Compound	Symmetry	Case	Functional	Result
monoclinic Cs₃RbCd₂Pb₂	Pm	neutral Pb-on-Cd antisite defect, 32 atoms per supercell	HSE06 hybrid DFT	calculated widest band gap in the vicinity of the Fermi level 0.518 eV; calculated gap between the highest occupied and lowest unoccupied levels 0.518 eV
tetragonal MgCu₂Zn₄	I4/mmm	Ga incorporated on the Mg sublattice, 1 of 4 replaced	HSE06 hybrid DFT	near-Fermi-level density of states (DOS, window half-width ≈ 0.4 eV) 0.271 states/eV per atom
orthorhombic ZrNbO₄F	P222₁	S incorporated on the O sublattice (next to 1 Nb), 1 of 16 replaced	DFT (PBEsol)	ΔE_sub 3.5 eV
Sr3Ag2Ga7	C2/m	neutral Ga vacancy (site 1 of 3), 36-atom cell, from the pure elements	r2SCAN meta-GGA	E_form 1.3 eV